Calculated properties

| formula | space group | system | method | remark | result |
|---|---|---|---|---|---|
| bixbyite In2O3 | Ia-3 | Ag on In's site, in its lowest form at each charge | DD-r²SCAN | not checked against measurements | transition level above valence band (0/-1) 2.30 eV; pressure coefficient of the transition level's height above the valence band (0/-1) 19 meV/GPa; pressure coefficient of the transition level's depth below the conduction band (0/-1) 17 meV/GPa |
| aluminum nitride | - | S_N–Zr_Al, lowest formation energy configuration for each q | DD-r²SCAN | not checked against measurements | transition level above valence band (0/-1) 6.21 eV; pressure coefficient of the transition level's height above the valence band (0/-1) 7 meV/GPa; pressure coefficient of the transition level's depth below the conduction band (0/-1) 37 meV/GPa |
| Re-for-Sn substitution in a freestanding 1T-phase SnS$_{2}$ monolayer | - | - | rev-vdW-DF2 | such values missed their lab check | transition level above valence band (0/-1) 1.19 eV; transition level below conduction band (0/-1) 0.29 eV; transition level relative to the vacuum level (0/-1) -5.76 eV; transition level above valence band (-1/-2) 1.92 eV; transition level below conduction band (-1/-2) -0.44 eV; transition level relative to the vacuum level (-1/-2) -5.02 eV |
| orthorhombic Sb2Se3 | Pnma | Pd on Sb's site, on the 4c site with 5 Se neighbours at a mean 2.84 Å | r²SCAN+rVV10 with HSE06 band edges | less sure for a partly filled d or f shell | transition level above valence band (+1/0) 0.32 eV; transition level below conduction band (+1/0) 1.09 eV; transition level above valence band (0/-1) 0.70 eV; transition level below conduction band (0/-1) 0.71 eV; transition level above valence band (-1/-3) 1.05 eV; transition level below conduction band (-1/-3) 0.36 eV |
| Mn substituting for W next to O substituting for Se in free-standing single-layer 2H-WSe2 | - | - | r²SCAN+rVV10 with spin–orbit coupling | such values missed their lab check | transition level above valence band (+1/0) -0.14 eV; transition level below conduction band (+1/0) 1.55 eV; transition level relative to the vacuum level (+1/0) -5.23 eV; transition level above valence band (0/-1) 0.95 eV; transition level below conduction band (0/-1) 0.47 eV; transition level relative to the vacuum level (0/-1) -4.14 eV |
| zirconium silicate | I41/amd | Fe_Si | HSE06 | less sure for a partly filled d or f shell; the host's gap may be too narrow; this method missed its lab check | transition level above valence band (+1/0) 1.15 eV; transition level below conduction band (+1/0) 5.31 eV; transition level above valence band (0/-1) 1.81 eV; transition level below conduction band (0/-1) 4.64 eV; transition level above valence band (-1/-2) 4.95 eV; transition level below conduction band (-1/-2) 1.51 eV |
| corundum (aluminum oxide) | - | Ga_Al–H_i, total magnetic moment 1 μB for q = 0 and 0 μB for q = -1 | HSE06 | one charge is never the lowest (negative U) | transition level above valence band (0/-1) 4.53 eV; transition level below conduction band (0/-1) 3.58 eV |
| low quartz (silica) | - | C_O–Hf_Si, lowest formation energy configuration for each q | DD-r²SCAN | depends on the cell's size; the pair may not be bound; its two charges lie on unlike sites or axes; not checked against measurements | transition level above valence band (+1/0) 4.53 eV; pressure coefficient of the transition level's height above the valence band (+1/0) 113 meV/GPa; pressure coefficient of the transition level's depth below the conduction band (+1/0) 16 meV/GPa |
| hafnium silicate | I41/amd | Al_Si–Si_Hf, lowest formation energy configuration for each q | HSE06 | not checked against measurements | transition level above valence band (-1/-2) 5.56 eV; pressure coefficient of the transition level's height above the valence band (-1/-2) 72 meV/GPa; pressure coefficient of the transition level's depth below the conduction band (-1/-2) -47 meV/GPa |
| 4H-silicon carbide | - | Be_Si–Ti_Si, hk configuration on Si sites, total magnetic moment 1 μ_B for q = -1 and 0 μ_B for q = -2 | r2SCAN | this method missed its lab check | transition level above valence band (-1/-2) 0.75 eV; transition level below conduction band (-1/-2) 1.86 eV |
| cubic yttria | Ia-3 | Zr_Y–O_i, lowest formation energy configuration for each q | DD-r²SCAN | not checked against measurements | transition level above valence band (+1/-1) 2.45 eV; pressure coefficient of the transition level's height above the valence band (+1/-1) 1 meV/GPa; pressure coefficient of the transition level's depth below the conduction band (+1/-1) 28 meV/GPa |
| monoclinic hafnia | P21/c | W_i, total magnetic moment 1 μB for q = +3 and 0 μB for q = +2 | r2SCAN | this method missed its lab check | transition level above valence band (+3/+2) 2.41 eV; transition level below conduction band (+3/+2) 2.17 eV |
| ceria (CeO2) | Fm-3m | Cd on Ce's site | G₀W₀@r²SCAN + r²SCAN relaxation energies | r2SCAN misplaces the host's 4f levels; the host's gap may be too narrow; the carriers probably lie mostly on the host's atoms; not converged with the cell's size; not checked against measurements | transition level above valence band (+1/0) 0.80 eV |
| β-silicon nitride | - | O_N–H_i, 3-fold Si-coordinated N site, mean distance 1.74 Å, total magnetic moment 0 μB for q = -2 and 1 μB for q = -3, metastable configuration for q = -2 | HSE06 | it has rearranged away from the named sites; one charge is never the lowest (negative U); the pair isn't bound at some charges | transition level above valence band (-2/-3) 5.54 eV; transition level below conduction band (-2/-3) 0.22 eV |
| m-zirconium dioxide | - | Tc_Zr, total magnetic moment 1 μB for q = -2 and 2 μB for q = -3 | HSE06 | the spin is unsure; one charge is never the lowest (negative U) | transition level above valence band (-2/-3) 4.99 eV; transition level below conduction band (-2/-3) 0.30 eV |
| tetragonal BTO | P4mm | Au_i | HSE06 | the perfect host is probably unstable at 0 K; a lower state may be missing; spin-orbit coupling matters here, and is left out; less sure for a partly filled d or f shell; the host's gap is unsure; this method missed its lab check | transition level above valence band (+3/+1) 2.31 eV; transition level below conduction band (+3/+1) 1.04 eV |